| Compound | Symmetry | experiment | Method | Incompressibility [GPa] |
|---|---|---|---|---|
| orthorhombic potassium gold sulfide (KAuS) | Cmcm, no. 63 | - | r²SCAN | 18 |
| orthorhombic MgB$_{2}$O$_{4}$ | Ama2, no. 40 | - | r²SCAN | 181 |
| cubic cesium silver gadolinium chloride (Cs$_{2}$AgGdCl$_{6}$) | Fm$\bar{3}$m, no. 225 | - | r²SCAN | 28 |
| orthorhombic calcium molybdenum oxide (CaMoO$_{4}$) | Cmcm, no. 63 | CaMoO4 (I41/a): bulk modulus = 83 GPa | r²SCAN | 55 |
| Cs$_{2}$AgBiBr$_{6}$ double perovskite | - | bulk modulus = 27.3 GPa | r²SCAN | 25 |
| cubic nickel zinc antimonide (NiZnSb) | F$\bar{4}$3m, no. 216 | - | r²SCAN | 112 |
| monoclinic LiAgB$_{2}$O$_{4}$ | P2$_{1}$, no. 4 | - | r2SCAN+rVV10 | 59 |
| Li2BeF4 | Fd-3m | - | PBE | 75 |
| orthorhombic titanium cobalt silicide (Ti$_{3}$Co$_{4}$Si$_{4}$) | Immm, no. 71 | - | PBE | 186 |
| hexagonal rhodium telluride (Rh$_{3}$Te) | P6$_{3}$/mmc, no. 194 | - | PBE | 179 |
| Sr2CrOsO6 | Fm-3m | - | r²SCAN | 186 |
| orthorhombic Th$_{2}$O(PO$_{4}$)$_{2}$ | Cmce, no. 64 | - | r2SCAN+rVV10 | 135 |
| orthorhombic tungsten ruthenium tin boride (W$_{2}$Ru$_{5}$SnB$_{2}$) | Cmmm, no. 65 | - | PBE | 253 |
| trigonal TlMnIO$_{6}$ | P312, no. 149 | - | r²SCAN | 63 |
| hexagonal potassium zinc arsenide (KZnAs) | P6$_{3}$/mmc, no. 194 | - | r²SCAN | 36 |
| trigonal nickel vanadium nitride (NiVN) | P3m1, no. 156 | - | r²SCAN | 249 |
| rhombohedral ThCm$_{2}$O$_{5}$ | R$\bar{3}$m, no. 166 | - | r²SCAN | 150 |
| orthorhombic Tl$_{2}$GeTe$_{3}$ | Pnma, no. 62 | - | r2SCAN+rVV10 | 23 |
| orthorhombic gadolinium manganese boride (GdMnB$_{2}$) | Pnma, no. 62 | - | r²SCAN | 120 |
| L21 YPd$_{2}$In | - | - | r²SCAN | 114 |
| tetragonal calcium antimonide (Ca$_{2}$Sb) | I4/mmm, no. 139 | - | r2SCAN+rVV10 | 39 |
| monoclinic CrAsO$_{4}$ | P2$_{1}$/c, no. 14 | - | r2SCAN+U | 231 |
| monoclinic potassium scandium zirconium oxide (K$_{3}$Sc$_{3}$Zr$_{2}$O$_{10}$) | Cm, no. 8 | - | r2SCAN+rVV10 | 82 |
| orthorhombic scandium rhenium carbide (Sc$_{3}$ReC$_{4}$) | Immm, no. 71 | - | PBE | 192 |